Computed values

| Formula | Symmetry | Functional | Result |
|---|---|---|---|
| In5GaTeSe5 | Cm | PET-MAD-S 1.6+D3(BJ) (machine-learned potential) | Hill-averaged shear modulus GH 14.59 GPa; E_Hill 37.12 GPa; Voigt-Reuss-Hill Poisson ratio ν_VRH 0.272 |
| Ag₂BGaO₄ | I4̄ | DFT-PBEsol | Hill-averaged shear modulus GH 24.38 GPa; E_Hill 69.46 GPa; elastic stiffness coefficient c11 204.2 GPa; elastic stiffness coefficient c12 137.0 GPa; elastic stiffness coefficient c13 135.1 GPa |
| TiTaWAl | F-43m | PET-OMat-S (machine-learned potential) | Hill-averaged shear modulus GH 51.69 GPa; E_Hill 141.2 GPa; elastic stiffness coefficient c11 210.7 GPa; elastic stiffness coefficient c12 158.4 GPa; elastic stiffness coefficient c44 81.34 GPa; Voigt-Reuss-Hill Poisson ratio ν_VRH 0.366 |
| Rb8SiGeO8 | P1 | MACE-MPA-0 (machine-learned potential) | Hill-averaged shear modulus GH 6.93 GPa; E_Hill 19.42 GPa; highest Gamma-point phonon wavenumber of the calculated cell 800.1 cm⁻¹; ΔE_mix vs. P1̄ Rb₄SiO₄ and P1̄ Rb₄GeO₄ 1.084 meV/atom; Voigt-Reuss-Hill Poisson ratio ν_VRH 0.401; longitudinal acoustic velocity (polycrystalline average) 3.274 km s⁻¹ |
| Cd₄MgS₈Zn₃ | P3m1 | PET-OMat-S (machine-learned potential) | Hill-averaged shear modulus GH 21.62 GPa; E_Hill 57.61 GPa; elastic stiffness coefficient c11 84.94 GPa; elastic stiffness coefficient c12 44.09 GPa; elastic stiffness coefficient c13 38.37 GPa; elastic stiffness coefficient c33 105.2 GPa |
| AuRhSb₂Ta₁₂ | Pmm2 | SevenNet-l3i5 (machine-learned potential) | Hill-averaged shear modulus GH 47.50 GPa; E_Hill 131.9 GPa; highest Gamma-point phonon wavenumber of the calculated cell 196.9 cm⁻¹; ΔE_mix vs. P4̄m2 Ta₆RhSb and P4̄m2 Ta₆AuSb -1.201 meV/atom; Voigt-Reuss-Hill Poisson ratio ν_VRH 0.388; longitudinal acoustic velocity (polycrystalline average) 4.100 km s⁻¹ |
| Ba₄Bi₄Ca₃Sr | I4̄2m | PET-OMat-S (machine-learned potential) | Hill-averaged shear modulus GH 12.46 GPa; E_Hill 31.47 GPa; highest Gamma-point phonon wavenumber of the calculated cell 171.7 cm⁻¹; ΔE_mix vs. P4/nmm BaCaBi and P4/nmm BaSrBi 3.052 meV/atom; Voigt-Reuss-Hill Poisson ratio ν_VRH 0.262; longitudinal acoustic velocity (polycrystalline average) 2.686 km s⁻¹ |
| AlGaIn₂O₆ | Cm | MACE-MPA-0+D3(BJ) (machine-learned potential) | Hill-averaged shear modulus GH 43.40 GPa; E_Hill 109.4 GPa; highest Gamma-point phonon wavenumber of the calculated cell 762.4 cm⁻¹; Voigt-Reuss-Hill Poisson ratio ν_VRH 0.261 |
| ordered In₀.₇₅Ga₀.₂₅Se | Cm | PET-OMAD-S+D3(BJ) (machine-learned potential) | Hill-averaged shear modulus GH 17.08 GPa; E_Hill 44.14 GPa; Voigt-Reuss-Hill Poisson ratio ν_VRH 0.292 |
| O₈Sr₂Zr₃ | C2/m | LC-ωPBE | Hill-averaged shear modulus GH 51.71 GPa; E_Hill 135.4 GPa; Voigt-Reuss-Hill Poisson ratio ν_VRH 0.309; longitudinal acoustic velocity (polycrystalline average) 6.236 km s⁻¹; isotropic aggregate VS 3.277 km s⁻¹; Debye temperature from elastic wave velocities 439.5 K |
| Cd2Hg2S3Se | Pm | Stillinger-Weber (force field) | Hill-averaged shear modulus GH 30.01 GPa; E_Hill 77.33 GPa; Voigt-Reuss-Hill Poisson ratio ν_VRH 0.288; longitudinal acoustic velocity (polycrystalline average) 3.947 km s⁻¹; isotropic aggregate VS 2.153 km s⁻¹; Debye temperature from elastic wave velocities 242.3 K |
| MgNiO₃ | Pnma | SevenNet-0 (machine-learned potential) | Hill-averaged shear modulus GH 42.51 GPa; E_Hill 112.7 GPa; Voigt-Reuss-Hill Poisson ratio ν_VRH 0.326; longitudinal acoustic velocity (polycrystalline average) 5.970 km s⁻¹; isotropic aggregate VS 3.036 km s⁻¹; Debye temperature from elastic wave velocities 479.4 K |